Calculated properties

Within RPBE//rev-vdW-DF2, loss of one I atom from adsorbed SiHI to the surface, forming SiH* and I*, on Si-terminated Mo3Si(110) (remark: not checked against measurements) is found to have a surface reaction energy ΔE, each adsorbate in its own cell of -0.19 eV.
Within RPBE-D3//r2SCAN+rVV10, CH3F on Si0.5Ge0.5(100)-(2×1):H, one H on every dimer atom (coverage 0.82 per nm², intact) (remark: not checked against measurements; one random arrangement of the alloy) is found to have a binding energy to the surface (negative if bound) of -0.17 eV.
Within scalar-relativistic r2SCAN, the Hf + Pb system (two neutral atoms in free space) (lowest electronic state found, positive if the Pb end is positive) is found to have an electric dipole moment at an internuclear distance of 1.6 Å of -2.60 D, an electric dipole moment at an internuclear distance of 1.8 Å of -1.60 D, an electric dipole moment at an internuclear distance of 2 Å of -1.40 D, an electric dipole moment at an internuclear distance of 2.2 Å of -1.92 D and an electric dipole moment at an internuclear distance of 2.4 Å of -2.36 D.
The removal of one surface atom as SiH3(g) on Si(110):H with one H on every top-layer Si atom, plus 9.6 adsorbed H per nm² (1.25 nm² cell) was studied in r2SCAN+rVV10 (remark: not checked against measurements; a rebuilt layer, which a real surface needn't reach; an upper bound), where its energy required for removal at the least strongly held site found, any ligands being taken from the surface equals 3.20 eV.
Within ωB97M-V//ωB97X-D3(BJ), the gas-phase dissociative electron attachment e⁻ + 2-C4F6 → CF3CCCF2 + F⁻ (parent molecule: hexafluoro-2-butyne) (remark: not checked against measurements) is found to have a thermodynamic energy threshold E_thr at 0 K of 1.57 eV.
Substitutional P on the Si site in hexagonal MoSi2 (with the pure elements as reservoirs) was studied in HSE06 hybrid DFT (remark: an unsure finite-size correction; not checked against measurements), where its defect formation energy E^f for a mid-gap Fermi level equals 0.98 eV, its most stable charge state with the Fermi level at midgap equals 1 e and its formation energy at the VBM for charge state +1 equals 0.72 eV.
Bis(cyclopentadienyl)ruthenium adsorbed on a full inhibitor layer of ethanol (bound by EtOH → C2H5O* + ½ H2; 5.7 per nm²), less one molecule per cell, on pristine Ru(0001) (1.57 nm² cell, gas at 10 Pa) was studied in transition-state theory on r2SCAN+rVV10 (remark: not checked against measurements; with estimated vibrations), where its log10(equilibrium coverage) of the molecularly adsorbed species at 250 °C, as a fraction of sites and with reactions neglected equals -6.8.
Slip by 1/2[1-10] on (111) in Al3Sc in Pm-3m (between atomic planes 2.34 Å apart, under 2% tensile biaxial strain in the plane) was studied in r2SCAN meta-GGA (remark: not checked against measurements), where its γ_usf with in-plane atomic positions held fixed and relaxation along the plane normal equals 1037 mJ/m², its normalised shear displacement at the peak of the γ-line, out-of-plane relaxation only equals 0.6, its ideal shear strength (atoms relaxed only normal to the slip plane) equals 9.80 GPa and its generalised stacking fault energy at complete slip, with relaxation restricted to the normal direction equals 607 mJ/m².
The reaction Hf(NMe2)4 → C8H23HfN4* + H* (by C-H scission; Hf(NMe2)4 = tetrakis(dimethylamido)hafnium) at a full inhibitor layer of N,N-dimethylaniline (bound by PhNMe2 → C8H10N* + ½ H2; 2.0 per nm²) on bare W(110) (1.48 nm² cell) was studied in r2SCAN+rVV10 (remark: not checked against measurements), where its transition-state energy relative to the separated reactants equals 0.46 eV, its surface reaction barrier starting from the adsorbed state equals 1.37 eV, its transition-state destabilization by the inhibitor (positive if raised), inhibited minus uninhibited surface at their respective best sites equals 4.08 eV and its energy change of reaction from isolated reactants to adsorbed products equals -0.34 eV.
Within r2SCAN+rVV10//rev-vdW-DF2, Nb overlayer of adatoms on Si-terminated NbSi2(10-12) (1.53 nm² cell) (remark: not checked against measurements; the surface itself rearranges; may be far too high, as forms that rebuild the surface were set aside) is found to have an adsorbate formation energy averaged over the layer, 6.5 nm⁻², taking Nb(s) as the zero of energy for Nb of 0.11 eV and an adsorbate formation energy averaged over the layer, 7.8 nm⁻², taking Nb(s) as the zero of energy for Nb of 0.12 eV.
A Zn atom (neighbours O at 1.99, 2.08, 2.14 and 2.21 Å; H at 1.72 Å; nearest metal In at 3.05 Å; 1.72 Å from the defect) at an O vacancy holding one H (charge -1; as H on metal; the missing O was bonded to 2 Ga and 1 Zn; nearest metals Ga at 1.9 Å, Zn at 2.1 Å, Ga at 2.7 Å, Ga at 3.1 Å and Zn at 3.4 Å) in a-InGaZnO4 was studied in HSE06 on r2SCAN geometries (remark: such values missed their lab check; a learned potential made the glass; it may ionize in a larger cell; metals trap two of the electrons, and in HSE06 such forms are almost never as stable as charge +1), where its ⁶⁷Zn quadrupole coupling constant (C_Q) equals -14.3 MHz and its asymmetry parameter η of the electric field gradient tensor equals 0.55.
Within HISS, an O vacancy adjacent to interstitial H in β-Ga2O3 in C2/m, no. 12 (on the O site with 4 Ga neighbours at a mean 2.01 Å, net spin 0 μB at charge +3 and 1 μB at charge +2, in a metastable form at charge +2) (remark: one charge is never the lowest (negative U); the pair isn't bound at some charges; the host also self-traps holes; from an extrapolated curve; such barriers missed their lab check, and real ones can be far lower) is found to have a Marcus activation energy for hole capture by the defect in charge state +2 of 2.18 eV.
Within optB86b-vdW on r2SCAN geometries, vacancy-mediated Ru diffusion in HfN (hafnium nitride) in Fm-3m, no. 225 (on N's site, paired with a vacancy of N) (remark: not checked against measurements; activation energies built on it missed their lab check) is found to have an Em (3D) of 3.12 eV and a highest transition-state energy among the impurity hops, referenced to the ground-state impurity–vacancy complex of 1.99 eV.
Within r2SCAN-D4//ωB97X-D3(BJ), the abstraction reaction MoO2Br2 + CH3 → MoO2Br + CH3Br in the gas phase (remark: the same calculation in ωB97M-V missed its lab check on transition metals' reaction enthalpies) is found to have a ΔrH(298 K) of 89.0 kJ/mol.
the reaction IrO(EtCp)* → IrO* + (EtCp)* on Ir(111) was studied in harmonic transition-state theory on RPBE//rev-vdW-DF2 (remark: a much lower path may exist; DFT didn't follow the whole path), where its log10 of the forward rate constant in s⁻¹ at 200 °C equals -2.6, its log10 of the forward rate constant in s⁻¹ at 300 °C equals 0.0, its log10 of the forward rate constant in s⁻¹ at 400 °C equals 1.9 and its base-10 logarithm of the per-site reverse rate constant in s⁻¹ at 300 °C and unit coverages equals -5.1.
A Si atom (bonded to 2 H and 2 N, and to 2 Ni of the surface) of intact adsorbed SiH2(NMe2)2 on clean (110)-oriented NiAl surface (coverage 1.08 per nm²) was studied in r2SCAN ΔSCF on r2SCAN+rVV10 geometries (remark: its lab check passed, but had no case like this), where its Si 2p3/2 core-level binding energy (CLBE, Fermi-level reference, aligned to one measured peak) equals 100.97 eV.
rutile TiO2 with 1 In for Ti and 1 V for Ti in 8 formula units (lowest arrangement found, stress-free, space group P1) was studied in r2SCAN+rVV10 (remark: not checked against measurements), where its relative contribution of O orbitals to the VB edge equals 0.98, its normalised weight w_V at the conduction band edge equals 0.67, its normalised weight w_O at the conduction band edge equals 0.15 and its normalised weight w_Ti at the conduction band edge equals 0.14.
Substitutional Ru on the Zn site in ZnO (zinc oxide) (charge +3, spin 1/2, about Cs symmetry, nucleus: O with 1 Ru at 1.77 Å and 2 Zn at 2.17 Å, 1.77 Å from the atom with the most spin) was studied in r2SCAN on HSE06 geometries, where its Voronoi spin population of the atom equals 0.152 electrons.
SeH⁻ → H⁻ + Se (gas phase) was studied in ωB97M-V//ωB97X-D3(BJ) (remark: not checked against measurements), where its dissociation energy at 0 K equals 4.51 eV.
Within r2SCAN-D4//ωB97X-D3(BJ), gaseous AlPhCl2 (name: dichloro(phenyl)aluminium) (remark: not checked against measurements) is found to have a VIE of 9.37 eV, an ionization energy (adiabatic) of 9.07 eV, an adiabatic electron affinity (AEA) of 1.10 eV and a VDE of the anion of 2.16 eV.
Within r2SCAN meta-GGA, substitutional Re on the Hf site in baddeleyite-type HfO2 (net spin 3 μB at charge -2 and 2 μB at charge -3, in a metastable form at charge -3) (remark: one charge is never the lowest (negative U); the spin is unsure; one charge would lose its carrier to a band; the host also self-traps holes; such values missed their lab check) is found to have a PL FWHM (0 K, hole capture, initial charge -3) of 0.46 eV.
SiH3SiH2(ads) on F-precovered Mo(110) with an F areal density of 7.1 × 10^14 cm⁻² (1.12 nm² cell) was studied in optB88-vdW//rev-vdW-DF2 (remark: the same calculation in rev-vdW-DF2 missed its lab check on clean surfaces; the layer rearranges into a higher form than its reference, and a lower one may exist; an adsorbate has partly split), where its formation energy referenced to gas-phase SiH4 and H2 equals -2.64 eV and its shift in adsorption energy vs. the clean surface (positive if weaker) equals -0.55 eV.
Within HSE06 hybrid DFT, Gd,Ce-codoped m-Hf0.5Zr0.5O2 (P21/c), 12.5% Gd and 6.25% Ce per cation site, compensating V_O on 3.12% of O sites (stress-free, one quasi-random Hf13Zr13Gd4Ce2O62 cell) (remark: not checked against measurements) is found to have an average high-frequency dielectric constant ε∞ of 4.34.
Interstitial C in 1T-HfS2 in P-3m1 was studied in r2SCAN+rVV10 with HSE06 band edges (remark: a lower state may be missing; a charge may not be stable), where its (+/2+) thermodynamic transition level above the valence band edge equals 0.61 eV, its (+/2+) thermodynamic transition level below the conduction band edge equals 1.24 eV, its (0/+) thermodynamic transition level above the valence band edge equals 0.69 eV, its (0/+) thermodynamic transition level below the conduction band edge equals 1.17 eV, its (-/0) thermodynamic transition level above the valence band edge equals 0.96 eV and its (-/0) thermodynamic transition level below the conduction band edge equals 0.89 eV.